Computed values

Crystal	System	Method	Remark	Result
reaction Mo((CH3)3CN)2(N(CH3)2)2* → Mo((CH3)3CN)2(CH3NCH2)(N(CH3)2)* + H* on Mo(110) precovered with 4.6 H per nm²	lateral cell area: 1.75 nm²	harmonic transition-state theory on r²SCAN+rVV10//rev-vdW-DF2	the same calculation in rev-vdW-DF2 missed its lab check on clean surfaces' barriers; may be too fast, as any rise to the separated fragments isn't counted	log10 of the forward rate constant in s⁻¹ (200 °C) 10.0; log10 of the forward rate constant in s⁻¹ (300 °C) 10.6; log10 of the forward rate constant in s⁻¹ (400 °C) 11.0; log10 of the reaction probability per collision from the gas (300 °C, if the layer doesn't block it) 0.0
dissociation of BH$_{2}$OC(CF$_{3}$)(CHC(CF$_{3}$)(O))* into hfac* and BH$_{2}$* on the Rh(211) surface	hfac: hexafluoroacetylacetonate	harmonic transition-state theory on rev-vdW-DF2	this method missed its lab check on barriers	log10 of the forward rate constant in s⁻¹ (200 °C) -0.5; log10 of the forward rate constant in s⁻¹ (300 °C) 1.9; log10 of the forward rate constant in s⁻¹ (400 °C) 3.6; log10 of the backward rate constant in s⁻¹ (300 °C, per site at unit coverages) 2.1; log10 of the reaction probability per collision from the gas (300 °C) 0.0
surface reaction Al(CH₃CH(CH₂)CH₃)Cl₂(ads) → AlCl₂(ads) + CH₃CH(CH₂)CH₃(ads) on NiAl(110), Al/Ni-terminated	-	harmonic transition-state theory on r²SCAN+rVV10//rev-vdW-DF2	the same calculation in rev-vdW-DF2 missed its lab check on barriers	log10 of the forward rate constant in s⁻¹ (200 °C) 5.1; log10 of the forward rate constant in s⁻¹ (300 °C) 6.4; log10 of the forward rate constant in s⁻¹ (400 °C) 7.4; log10 of the backward rate constant in s⁻¹ (300 °C, per site at unit coverages) 9.5; log10 of the reaction probability per collision from the gas (300 °C) 0.0
H-transfer step from adsorbed CH$_{3}$NH to the Ru(0001) surface, CH$_{3}$NH* → CH$_{3}$N* + H*	-	harmonic transition-state theory on r²SCAN+rVV10//rev-vdW-DF2	the same calculation in rev-vdW-DF2 missed its lab check on barriers	log10 of the forward rate constant in s⁻¹ (200 °C) 7.6; log10 of the forward rate constant in s⁻¹ (300 °C) 8.6; log10 of the forward rate constant in s⁻¹ (400 °C) 9.3; log10 of the backward rate constant in s⁻¹ (300 °C, per site at unit coverages) -0.5
reaction CoCp(CO)* → Co(Cp)* + CO* on Co/Si-terminated CoSi2(110)	-	harmonic transition-state theory on r²SCAN+rVV10//rev-vdW-DF2	the same calculation in rev-vdW-DF2 missed its lab check on barriers	log10 of the forward rate constant in s⁻¹ (200 °C) 4.6; log10 of the forward rate constant in s⁻¹ (300 °C) 6.0; log10 of the forward rate constant in s⁻¹ (400 °C) 7.0; log10 of the backward rate constant in s⁻¹ (300 °C, per site at unit coverages) 1.7
the reaction Ir(MeCp)(cod)* + H* → Ir(cod)* + MeCpH* on Ir(111)	MeCpH: 1-methylcyclopentadiene, cod: 1,5-cyclooctadiene	harmonic transition-state theory on optB88-vdW//rev-vdW-DF2	the same calculation in rev-vdW-DF2 missed its lab check on barriers; the saddle is only one stage's, and another may be higher; DFT didn't follow the whole path	log10 of the forward rate constant in s⁻¹ (200 °C, per site at unit coverages) 3.3; log10 of the forward rate constant in s⁻¹ (300 °C, per site at unit coverages) 4.9; log10 of the forward rate constant in s⁻¹ (400 °C, per site at unit coverages) 6.0; log10 of the backward rate constant in s⁻¹ (300 °C, per site at unit coverages) -14.4
the reaction Ti(C2H5)(CH3)Cl2* → Ti(CH3)Cl2* + C2H5* on Al-terminated Al3Ti(110)	-	harmonic transition-state theory on RPBE//rev-vdW-DF2	-	log10 of the forward rate constant in s⁻¹ (200 °C) 9.5; log10 of the forward rate constant in s⁻¹ (300 °C) 10.3; log10 of the forward rate constant in s⁻¹ (400 °C) 10.9; log10 of the backward rate constant in s⁻¹ (300 °C, per site at unit coverages) 8.5
SiHI$_{3}$* dissociation to SiHI$_{2}$* + I* on the NiSi(111) surface exposing both Ni and Si	-	harmonic transition-state theory on rev-vdW-DF2	this method missed its lab check on barriers; the saddle is mainly another motion than the bond's breaking; further bonds break past the saddle	log10 of the forward rate constant in s⁻¹ (200 °C) 11.8; log10 of the forward rate constant in s⁻¹ (300 °C) 11.9; log10 of the forward rate constant in s⁻¹ (400 °C) 12.0; log10 of the backward rate constant in s⁻¹ (300 °C, per site at unit coverages) -2.1; log10 of the reaction probability per collision from the gas (300 °C) 0.0